First-principles data

Compound, Space group, Case, Theory, Remark, Result
tetragonal strontium zirconium lead oxide (Sr2ZrPbO6), "P4/m, tetragonal", fixed Sr2ZrSnO6 cell, vdW-DF-C09, -, calculated smallest direct gap 1.843 eV
Li2BiSbO6, R3, +0.8% biaxial strain in the (0001) plane, GGA-PBEsol, -, strain normal to the (0001) plane -0.302 %
HfSSe, -, free-standing 2D crystal, HSE, -, electron affinity 4.9 eV
monoclinic SnGeSiN4, "Pm, monoclinic", -, PET-OMat-S (machine-learned potential), without LO-TO splitting, highest zone-center phonon frequency 970 cm-1